Simulation summary

- Sc2Zr2Se3S3 [Pm]: SCAN (remark: doubtful: it includes the strain energy of another functional's geometry) formation energy referenced to the P-6c2 phases of ScZrSe3 and ScZrS3 4.041 meV/atom